First-principles data

Q: What does HSE06 give for Ga6PAs5 (R3)?
A: The calculated band gap Eg is 1.55 eV.

Task: estimate the SevenNet-l3i5 (machine-learned potential) result for HgZnSeTe (Pmm2).
Answer: volume per atom 30.0 Å3/atom

Q: What does rSCAN give for CuInSiTe₄ (I4̄)?
A: The CBM effective mass is 0.25 mₑ.

Task: estimate the MACE-MPA-0 (machine-learned potential) result for PdAg₂Se (Cmcm).
Answer: E_form -0.12 eV atom⁻¹

Q: What does PBEsol give for CaMnO₂ (P4/mmm) (remark: not the ground state)?
A: The DOS within ~0.2 eV of EF is 0.292 states/eV per atom, the average vF is 2.669 10⁵ m/s, the DOS spin polarization near EF is -61.87 % and the maximum spin magnetic moment on a single atom is 3.026 μ_B.

Q: What does HSE06+D3 give for C₁₀Br₈ (P2₁/c)?
A: The calculated direct band gap is 2.846 eV.

Q: What does rev-vdW-DF2 give for Nb₂S₉ (C2/c)?
A: The volume per atom is 22.1 Å3/atom.

Q: What does rVV10 give for C₈H₈O₂Te₂ (P1̄) (pressure: 3 GPa)?
A: The DOS within ~0.4 eV of EF is 0.095 states/eV per atom.

Q: What does SOGGA give for VNiSi (Pnma)?
A: The E_form is -0.69 eV atom⁻¹.

Q: What does r²SCAN give for VCrGaC (P3̄m1)?
A: The bulk modulus B0 is 199 GPa.

Task: estimate the r2SCAN+D3(BJ) result for HfTiSe₄ (C2).
Answer: volume per atom 23.6 Å3/atom

Task: estimate the v2-sregTM result for Rb₃RhO₄ (I4/mmm) (uniaxially strained by -2% along [100]).
Answer: net magnetic moment μ 0.25 μ_B/atom